Computed values

At the r²SCAN+rVV10 level, Li6LaGe2 (space group P-3m1) shows a calculated energy gap of 0.00 eV.
At the DD-RSH-CAM with spin-orbit coupling level, NaLuMgSe3 (space group R3m) shows a calculated energy gap of 3.49 eV.
At the hybrid DFT (HSE06) level, vacancy-ordered double perovskite cesium hexachlorostannate(IV) shows a calculated energy gap of 3.94 eV. When it is measured, the band gap is 3.9 eV (vacancy-ordered double perovskite).
According to DD-r²SCANH with spin-orbit coupling, RbReO4 (space group I41/a) has a calculated energy gap of 7.76 eV.
At the hybrid DFT (HSE06) level, YPaBr8 (space group P2/c) shows a calculated energy gap of 3.37 eV.
At the DFT (r2SCAN) level, CaHgPb (space group P6_3/mmc) shows a calculated energy gap of 0.00 eV.
At the hybrid DFT (HSE06) level, Cs2ThUTe6 (space group Fm-3m) shows a calculated energy gap of 0.00 eV.
At the HSEsol level, RbNaCdTe2 (space group Cccm) shows a calculated energy gap of 2.22 eV.
According to hybrid DFT (HSE06), BaCu4S3 (space group Cmcm) has a calculated energy gap of 0.88 eV.
At the r²SCAN+rVV10 level, Tl2PbCdSe4 (space group I-42m) shows a calculated energy gap of 0.12 eV.
At the hybrid DFT (HSE06) level, Ag5Ge2Cl9 (space group P-1) shows a calculated energy gap of 2.21 eV.
According to DFT (r2SCAN), LuPdAl (space group Pnma) has a calculated energy gap of 0.00 eV.
At the r²SCAN+U level, CaFeO2 (space group P-42_1m) shows a calculated energy gap of 2.28 eV.
At the hybrid DFT (HSE06) level, La4AsP3 (space group R-3m) shows a calculated energy gap of 0.09 eV.
At the DFT (r2SCAN) level, Lu2ZnTiO6 (space group R3) shows a calculated energy gap of 3.69 eV.
At the hybrid DFT (HSE06) level, GaI3 (gallium(III) iodide) (space group P2_1/c) shows a calculated energy gap of 3.18 eV.
At the DD-r²SCANH level, KB5O7(OH)2·H2O (space group P21/c) shows a calculated energy gap of 10.85 eV.
At the TASK level, Ca5Si2N6 (space group C2/m) shows a calculated energy gap of 3.87 eV.
According to GW (G₀W₀@r²SCAN), spinel ZnCo2S4 (start: r²SCAN) has a calculated energy gap of 1.33 eV.
At the DFT (r2SCAN) level, Sr3CrOsO7 (space group I4mm) shows a calculated energy gap of 0.00 eV.
According to DFT (r2SCAN), TaMnBe (space group Imma) has a calculated energy gap of 0.00 eV.
At the DFT (r2SCAN) level, NaFeO3 (space group R-3) shows a calculated energy gap of 1.56 eV.
At the hybrid DFT (HSE06) level, CuZn2GaTe4 (space group Pmn2_1) shows a calculated energy gap of 1.80 eV.
At the DFT (r2SCAN) level, Fr5Zr2Br2F11 (space group C2/m) shows a calculated energy gap of 4.47 eV.
At the hybrid DFT (HSE06) level, Cs2GeBr6 (space group Fm-3m) shows a calculated energy gap of 1.79 eV.
According to G0W0 with spin-orbit coupling, Ba2SrWO6 (space group C2/m) has a calculated energy gap of 4.69 eV.
At the an optimally tuned hybrid with spin-orbit coupling level, SrSiTeO6 (space group P312) shows a calculated energy gap of 6.73 eV.
According to PBE0, LuBrF2 (space group P-3m1) has a calculated energy gap of 6.16 eV.
According to DFT (r2SCAN), AgCu3Ge4O12 (space group P2/m) has a calculated energy gap of 0.77 eV.
According to r²SCAN+rVV10, Sr3Ga2F8 (space group I4/mmm) has a calculated energy gap of 2.93 eV.
According to hybrid DFT (HSE06), AgYW2O8 (space group P-1) has a calculated energy gap of 3.00 eV.
At the DFT (PBE) level, MnBi (manganese bismuthide) (space group P6_3/mmc) shows a calculated energy gap of 0.00 eV. In experiments on MnBi (P63/mmc), the band gap is 0 eV (low-temperature phase, NiAs type, metallic, no gap).